{"formula": "*SiCl2 → *SiCl + *Cl over Ru(0001)", "xc": "optB88-vdW//rev-vdW-DF2", "remark": "not checked against measurements", "reaction energy (each species adsorbed separately) [eV]": -0.77}
{"formula": "reaction between surface-bound AlBr and H that leaves Al and HBr adsorbed on the (111) plane of molybdenum", "xc": "r2SCAN+rVV10//rev-vdW-DF2", "remark": "this method puts whole depositions too far uphill", "reaction energy (each species adsorbed separately) [eV]": 2.17}